crystal & space group & system & theory & remark & substitution energy [eV] \\
\hline
Ba3Pd2Zn4 & C2/m & Li substituting for Zn (next to 1 Pd and 2 Zn), 1 in 12 & r2SCAN+rVV10 & doubtful: it includes the strain energy of another functional's geometry & 0.38 \\
V2CS & R-3m, #166 & point defect Se_S, on 1 of 7 sublattice sites & HSE06 hybrid DFT & doubtful: it includes the strain energy of another functional's geometry & 0.61 \\
Fe3IrSi4 & R3, #146 & point defect Ge_Si (next to 6 Fe, 1 Ir and 6 Si), on 1 of 16 sublattice sites & MACE-MPA-0 (machine-learned potential) & - & 0.87 \\
VWGeSi3 & Amm2 & Mo substituting for W, 1 in 6 & r2SCAN meta-GGA & - & -0.45 \\
Ga5Al3Sb8 & Cmm2 & Si substituting for Sb (next to 3 Al and 1 Ga), 1 in 16 & SevenNet-0 (machine-learned potential) & - & 0.72 \\
BeHg3Te4 & Amm2, #38 & point defect Br_Te (next to 1 Be and 3 Hg), on 1 of 16 sublattice sites & r2SCAN meta-GGA & - & -0.17 \\
Sc4Ga3Si & Pmm2, #25 & point defect Sb_Si, on 1 of 4 sublattice sites & r2SCAN meta-GGA & - & -0.04 \\
CuSiO3 & Pmma & Ag substituting for Cu, 1 in 8 & HSE06 hybrid DFT & not the ground state; doubtful: it includes the strain energy of another functional's geometry & 2.39 \\
palmierite-type Ba3V2O8 & - & point defect Y_V, on 1 of 4 sublattice sites & HSE06 hybrid DFT & - & 4.24 \\
Ca3Pt7Zn2 & C2/m, #12 & point defect Al_Zn, on 1 of 6 sublattice sites & r2SCAN+D3(BJ)-ATM & - & -0.96 \\
Ba3Zn3Ga & P-1, #2 & point defect K_Ba (7-fold site), on 1 of 12 sublattice sites & optB88-vdW & doubtful: it includes the strain energy of another functional's geometry & 0.56 \\
rock-salt ScS & Fm-3m & In substituting for Sc, 1 in 27 & PET-OMat-S (machine-learned potential) & - & 3.54 \\
SnGeSeTe & Cm, #8 & point defect Sb_Se, on 1 of 9 sublattice sites & r2SCAN meta-GGA & doubtful: it includes the strain energy of another functional's geometry & 0.95 \\
AgAlS2 & P3m1, #156 & point defect Ti_Ag, on 1 of 9 sublattice sites & DFT-LDA & doubtful: it includes the strain energy of another functional's geometry & 0.45 \\
Sn2S3Te & P3m1, #156 & point defect Ge_Sn (next to 3 S and 3 Te), on 1 of 8 sublattice sites & r2SCAN+D3(BJ) & - & 0.65 \\
VPd3Au12 & P4/mmm, #123 & point defect Zn_Pd (site 2 of 2), on 1 of 6 sublattice sites & MACE-MPA-0 (machine-learned potential) & - & -0.21 \\
HfSn3S8 & Pm & Nb substituting for Sn (site 2 of 3), 1 in 6 & r2SCAN+rVV10 & - & -1.95 \\
cubic antiperovskite Rb3AuO & - & point defect Se_O, on 1 of 7 sublattice sites & r2SCAN+D3(BJ)-ATM & doubtful: it includes the strain energy of another functional's geometry & 0.37 \\
Cd3Tl2Sb3 & P-1 & Ga substituting for Cd (3-fold site), 1 in 12 & PET-OMat-S (machine-learned potential) & - & 0.19 \\
Sc2GeSe4 & I41/amd & Al substituting for Ge, 1 in 4 & MACE-MPA-0+D3(BJ) (machine-learned potential) & - & -1.25 \\
RaCa2Sb2 & P-3m1, #164 & point defect Te_Sb, on 1 of 12 sublattice sites & r2SCAN meta-GGA & - & -0.35 \\
LaAu10Ag2 & P-1 & Cd substituting for Au (site 5 of 6), 1 in 20 & MACE-MPA-0 (machine-learned potential) & - & -0.30 \\
RbAuZnS2 & C2/m, #12 & point defect Se_S, on 1 of 12 sublattice sites & r2SCAN meta-GGA & - & 0.20 \\
BaPtAuAs2 & Cmme, #67 & point defect Rb_Ba, on 1 of 6 sublattice sites & r2SCAN meta-GGA & - & 2.31 \\
PtS & P42/mmc & Sc substituting for Pt, 1 in 16 & SOGGA & - & -2.25 \\
orthorhombic SrSnO3 & Pnma, #62 & point defect Y_Sr, on 1 of 8 sublattice sites & PET-OMat-S (machine-learned potential) & - & -1.37 \\
Ca2Au4Ga3Sn & C222, #21 & point defect Zn_Au (site 3 of 3), on 1 of 12 sublattice sites & SevenNet-l3i5 (machine-learned potential) & - & 0.53 \\
Bi2CuO4 & I4/mmm, #139 & point defect Au_Cu, on 1 of 5 sublattice sites & r2SCAN meta-GGA & - & 0.99 \\
zinc-blende BP & F-43m, #216 & point defect Sb_B, on 1 of 27 sublattice sites & r2SCAN meta-GGA & - & 6.83 \\
Fe2PtPdSi2 & P4mm, #99 & point defect Zn_Fe, on 1 of 8 sublattice sites & r2SCAN meta-GGA & - & 0.72 \\
Mg13Ag2 & P-1, #2 & point defect In_Ag, on 1 of 6 sublattice sites & DFT-LDA & doubtful: it includes the strain energy of another functional's geometry & 0.27 \\
Sr2TaRuO6 & Fm-3m, #225 & point defect Nb_Ta, on 1 of 4 sublattice sites & DFT (PBEsol) & - & 0.34 \\